Within r2SCAN+SOC, TaNb2Mo5C8 (space group Pm) (remark: doubtful: it includes the strain energy of another functional's geometry) is found to have a mixing enthalpy with respect to Fmm2 Ta3NbC4 and Fmm2 NbMo3C4 of -0.048 meV atom⁻¹.